{"compound": "ZnTe", "system": "interstitial carbon", "method": "r2SCAN+rVV10 with HSE06 band edges", "remark": "a lower state may be missing", "zero-phonon line for hole capture in charge state -1 [eV]": 1.22, "Franck–Condon relaxation energy on hole trapping by the -1 charge state [eV]": 0.36, "mean energy of the phonons coupled to hole capture by a centre of charge -1 [meV]": 30, "classical barrier for nonradiative hole capture in charge state -1 [eV]": 0.51, "FWHM at 300 K of the luminescence from hole capture by a centre of charge -1 [eV]": 0.34}
{"compound": "Ge", "system": "substitutional platinum", "method": "DD-RSH-CAM", "remark": "an unsure finite-size correction; this method missed its lab check on levels", "zero-phonon line for hole capture in charge state -1 [eV]": 0.48}
{"compound": "ScAl₇N₈", "space_group": "Cm, #8", "system": "interstitial sodium, an ordered alloy", "method": "r2SCAN with HSE06 band edges + a polaron self-interaction correction", "remark": "a lower state may be missing", "zero-phonon line for hole capture in charge state 0 [eV]": 4.69, "Franck–Condon relaxation energy on hole trapping by the 0 charge state [eV]": 0.53, "mean energy of the phonons coupled to hole capture by a centre of charge 0 [meV]": 87, "Huang–Rhys factor (lower bound) for hole capture in the 0 charge state": 6.2, "classical barrier for nonradiative hole capture in charge state 0 [eV]": 8.10, "FWHM at 300 K of the luminescence from hole capture by a centre of charge 0 [eV]": 0.52}
{"compound": "A-type La₂O₃", "system": "substitutional boron impurity at the oxygen site, on the 1a site with 6 La + 6 O neighbours at a mean 2.94 Å", "method": "r2SCAN with HSE06 band edges", "zero-phonon line for hole capture in charge state +1 [eV]": 3.40, "Franck–Condon relaxation energy on hole trapping by the +1 charge state [eV]": 1.02, "mean energy of the phonons coupled to hole capture by a centre of charge +1 [meV]": 70, "Huang–Rhys factor (lower bound) for hole capture in the +1 charge state": 14.5, "classical barrier for nonradiative hole capture in charge state +1 [eV]": 1.39, "FWHM at 300 K of the luminescence from hole capture by a centre of charge +1 [eV]": 0.67}
{"compound": "Pb₂ZrTiO₆", "space_group": "R3m, #160", "system": "interstitial copper", "method": "HSE06", "remark": "a lower state may be missing; this method missed its lab check on levels", "zero-phonon line for electron capture in charge state +2 [eV]": 1.99, "lattice relaxation energy for electron capture by the +2 charge state [eV]": 1.19, "mean phonon energy of the q → q − 1 electron-capture transition with q = +2 [meV]": 60, "classical activation energy for non-radiative electron capture by a centre of charge +2 [eV]": 0.13, "emission peak energy for radiative electron capture in charge state +2 [eV]": 0.79, "luminescence band width at 300 K for capture of an electron by the defect with charge +2 [eV]": 0.69}
{"compound": "zinc-blende CdS", "space_group": "F-43m", "system": "Cu on Cd's site", "method": "r2SCAN with HSE06 band edges + a polaron self-interaction correction", "remark": "this method missed its lab check on levels", "zero-phonon line for electron capture in charge state 0 [eV]": 0.66, "lattice relaxation energy for electron capture by the 0 charge state [eV]": 0.25, "mean phonon energy of the q → q − 1 electron-capture transition with q = 0 [meV]": 20, "lower bound on the Huang–Rhys factor S for electron capture in charge state 0": 12.6, "classical activation energy for non-radiative electron capture by a centre of charge 0 [eV]": 0.17, "luminescence band width at 300 K for capture of an electron by the defect with charge 0 [eV]": 0.27}
{"compound": "CuAu-ordered GaAlAs2", "space_group": "P-4m2", "system": "Bi on Ga's site, an ordered alloy", "method": "HSE06", "zero-phonon line for electron capture in charge state +1 [eV]": 0.98, "lattice relaxation energy for electron capture by the +1 charge state [eV]": 0.15, "mean phonon energy of the q → q − 1 electron-capture transition with q = +1 [meV]": 31, "lower bound on the Huang–Rhys factor S for electron capture in charge state +1": 4.7, "classical activation energy for non-radiative electron capture by a centre of charge +1 [eV]": 1.17, "emission peak energy for radiative electron capture in charge state +1 [eV]": 0.83}
{"compound": "rhombohedral AlF₃", "system": "substitutional copper impurity at the aluminum site", "method": "DD-RSH-CAM", "remark": "this method missed its lab check on levels", "zero-phonon line for electron capture in charge state 0 [eV]": 8.31, "lattice relaxation energy for electron capture by the 0 charge state [eV]": 1.90, "mean phonon energy of the q → q − 1 electron-capture transition with q = 0 [meV]": 91, "lower bound on the Huang–Rhys factor S for electron capture in charge state 0": 21.0, "classical activation energy for non-radiative electron capture by a centre of charge 0 [eV]": 5.39, "emission peak energy for radiative electron capture in charge state 0 [eV]": 6.40}
{"compound": "ferroelectric LiNbO₃", "space_group": "R3c, #161", "system": "substitutional tantalum impurity at the niobium site", "method": "r2SCAN with HSE06 band edges", "remark": "the carriers may be the host's own; a charge may not be stable", "zero-phonon line for electron capture in charge state +4 [eV]": 3.79, "lattice relaxation energy for electron capture by the +4 charge state [eV]": 3.11}
{"compound": "AlN", "system": "interstitial cobalt", "method": "r2SCAN with HSE06 band edges", "remark": "a lower state may be missing", "zero-phonon line for hole capture in charge state 0 [eV]": 4.14, "Franck–Condon relaxation energy on hole trapping by the 0 charge state [eV]": 1.29, "mean energy of the phonons coupled to hole capture by a centre of charge 0 [meV]": 59, "Huang–Rhys factor (lower bound) for hole capture in the 0 charge state": 22.0, "classical barrier for nonradiative hole capture in charge state 0 [eV]": 1.57, "FWHM at 300 K of the luminescence from hole capture by a centre of charge 0 [eV]": 0.72}
{"compound": "MgO", "system": "interstitial iron", "method": "HSE06", "remark": "a lower state may be missing; this method missed its lab check on levels", "zero-phonon line for hole capture in charge state +1 [eV]": 3.49, "Franck–Condon relaxation energy on hole trapping by the +1 charge state [eV]": 1.54, "mean energy of the phonons coupled to hole capture by a centre of charge +1 [meV]": 61, "Huang–Rhys factor (lower bound) for hole capture in the +1 charge state": 25.3, "classical barrier for nonradiative hole capture in charge state +1 [eV]": 0.62, "peak emission energy Eem for hole capture at charge +1 (if radiative) [eV]": 1.96}
{"compound": "HfZrO₄", "space_group": "P2₁, #4", "system": "interstitial arsenic, an ordered alloy", "method": "r2SCAN with HSE06 band edges", "remark": "a lower state may be missing", "zero-phonon line for electron capture in charge state +2 [eV]": 3.09, "lattice relaxation energy for electron capture by the +2 charge state [eV]": 1.11, "luminescence band width at 300 K for capture of an electron by the defect with charge +2 [eV]": 0.67}
{"compound": "β-Si₃N₄", "system": "substitutional gallium impurity at the silicon site", "method": "DD-RSH-CAM", "remark": "this method missed its lab check on levels", "zero-phonon line for electron capture in charge state 0 [eV]": 5.50, "lattice relaxation energy for electron capture by the 0 charge state [eV]": 1.01, "mean phonon energy of the q → q − 1 electron-capture transition with q = 0 [meV]": 85, "lower bound on the Huang–Rhys factor S for electron capture in charge state 0": 11.9, "classical activation energy for non-radiative electron capture by a centre of charge 0 [eV]": 4.99, "emission peak energy for radiative electron capture in charge state 0 [eV]": 4.49}
{"compound": "α-Ga2O3", "space_group": "R-3c", "system": "As on O's site", "method": "r2SCAN with HSE06 band edges", "remark": "this method missed its lab check on levels", "zero-phonon line for hole capture in charge state -1 [eV]": 3.34, "Franck–Condon relaxation energy on hole trapping by the -1 charge state [eV]": 0.89, "mean energy of the phonons coupled to hole capture by a centre of charge -1 [meV]": 62, "Huang–Rhys factor (lower bound) for hole capture in the -1 charge state": 14.4, "classical barrier for nonradiative hole capture in charge state -1 [eV]": 1.67, "FWHM at 300 K of the luminescence from hole capture by a centre of charge -1 [eV]": 0.61}
{"compound": "tetragonal BaTiO₃", "space_group": "P4mm, #99", "system": "substitutional aluminum impurity at the barium site", "method": "DD-RSH-CAM", "remark": "the perfect host is probably unstable at 0 K; this method missed its lab check on levels", "zero-phonon line for hole capture in charge state 0 [eV]": 3.65, "Franck–Condon relaxation energy on hole trapping by the 0 charge state [eV]": 0.96, "mean energy of the phonons coupled to hole capture by a centre of charge 0 [meV]": 83, "Huang–Rhys factor (lower bound) for hole capture in the 0 charge state": 11.6, "classical barrier for nonradiative hole capture in charge state 0 [eV]": 1.86, "peak emission energy Eem for hole capture at charge 0 (if radiative) [eV]": 2.68}
{"compound": "MgAl₂O₄ spinel", "space_group": "Fd3̄m, #227", "system": "substitutional iron impurity at the aluminum site", "method": "HSE06", "remark": "this method missed its lab check on levels", "zero-phonon line for hole capture in charge state -1 [eV]": 4.29, "Franck–Condon relaxation energy on hole trapping by the -1 charge state [eV]": 1.18, "mean energy of the phonons coupled to hole capture by a centre of charge -1 [meV]": 77, "Huang–Rhys factor (lower bound) for hole capture in the -1 charge state": 15.3, "classical barrier for nonradiative hole capture in charge state -1 [eV]": 2.05, "peak emission energy Eem for hole capture at charge -1 (if radiative) [eV]": 3.11}